{"compound": "Si4O5N2 (amorphous)", "system": "reaction Si-O + HBr → Si-Br + H-O of one molecule with one Si-O bond, one 1.64 Å bond screened for low saddle-point and product energies, nearest neighbours 3 O plus 1 N for the attacked Si and 2 Si for the leaving O, whose bond angle is 94°", "method": "rev-vdW-DF2 on r2SCAN+rVV10 geometries", "remark": "barely checked against measurements; a learned potential made the glass; probably about 0.2 eV too low, to judge by coupled cluster on molecules", "transition-state energy (relative to the free gas and the empty glass) [eV]": 0.00, "activation barrier (from the molecule's lowest state beside the bond) [eV]": 0.38}
{"compound": "non-crystalline SiCN hydrogenated to 21 at.% H (cell formula Si46N32C26H28)", "system": "reaction Si-H + H2 → Si-H + H2 of one molecule with one Si-H bond, one 1.46-Å bond, selected as giving a low product energy, whose attacked Si carries 1 H, 2 N and 1 C and whose leaving H carries 1 Si", "method": "PBE0-D3(BJ) on r2SCAN+rVV10 geometries", "remark": "barely checked against measurements; the glass is a bond-switching model; other bonds change too; this glass's gap and easiest reactions may be those of defects; probably about 0.2 eV too low, to judge by coupled cluster on molecules", "transition-state energy (relative to the free gas and the empty glass) [eV]": 2.23, "activation barrier (from the molecule's lowest state beside the bond) [eV]": 2.40}
{"compound": "monoclinic HfO2(-111) ALD starting surface with 2.3 terminal hydroxyls and 2.3 bridging hydroxyls (OH) per nm²", "system": "reaction W(CO)6 → W(CO)5* + CO (neutral ligand's displacement), slab model with a 1.31 nm² lateral cell", "method": "r2SCAN+rVV10", "remark": "not checked against measurements; the barrier may be largely the molecule's release from another site", "transition-state energy (relative to the separated reactants) [eV]": 0.40, "reverse barrier (from the adsorbed products) [eV]": 0.90}
{"compound": "CH2-bridged OSG (SiCOH) with CH2 at 25% of the bridging sites (modeled as Si32C16O48H32)", "system": "reaction Si-O + H2S → Si-SH + H-O of one molecule with one Si-O bond, single typical site: bond length 1.62 Å, Si under attack with 3 O and 1 C neighbors, departing O with 2 Si neighbors and a bond angle of 133°", "method": "rev-vdW-DF2 on r2SCAN+rVV10 geometries", "remark": "barely checked against measurements; the glass is a bond-switching model; probably about 0.2 eV too low, to judge by coupled cluster on molecules; the attacked bond doesn't fully break", "transition-state energy (relative to the free gas and the empty glass) [eV]": 2.12, "activation barrier (from the molecule's lowest state beside the bond) [eV]": 2.70}